{"formula": "TlCl₂", "sg": "P4/nbm", "experimental value": "TlCl2 (scheelite type, I41/a): density = 4.64 g/cm³", "xc": "r²SCAN+rVV10", "density [g/cm³]": 5.01, "energy above competing phases [meV/atom]": 13, "cohesive energy [eV/atom]": 2.70}
{"formula": "LiBe(SO4)F", "sg": "Cc", "xc": "DFT (r2SCAN)", "density [g/cm³]": 2.35, "energy above competing phases [meV/atom]": 15, "cohesive energy [eV/atom]": 4.85}
{"formula": "α-AuSe", "sg": "C2/m", "xc": "r²SCAN+rVV10", "density [g/cm³]": 9.69, "energy above competing phases [meV/atom]": -51, "cohesive energy [eV/atom]": 3.34}
{"formula": "CoO₂", "sg": "Pbcn", "xc": "r²SCAN+rVV10", "density [g/cm³]": 6.06, "energy above competing phases [meV/atom]": 17, "cohesive energy [eV/atom]": 4.73, "states at Fermi level [per eV per atom]": 0.18}
{"formula": "orthorhombic perovskite SrPbO₃", "experimental value": "density = 7.79 g/cm³ (orthorhombic distorted perovskite)", "xc": "DFT (r2SCAN)", "density [g/cm³]": 7.71, "energy above competing phases [meV/atom]": -23, "cohesive energy [eV/atom]": 4.56}
{"formula": "KSrZr₂F₁₁", "sg": "Immm", "xc": "DFT (r2SCAN)", "density [g/cm³]": 3.56, "cohesive energy [eV/atom]": 5.57}
{"formula": "1T-Li₂NiO₂", "xc": "r²SCAN+rVV10", "density [g/cm³]": 4.24, "cohesive energy [eV/atom]": 4.45}
{"formula": "Sc₄PtSi₄", "sg": "C2/m", "xc": "DFT (r2SCAN)", "density [g/cm³]": 5.14, "energy above competing phases [meV/atom]": 49, "cohesive energy [eV/atom]": 5.46, "states at Fermi level [per eV per atom]": 0.57}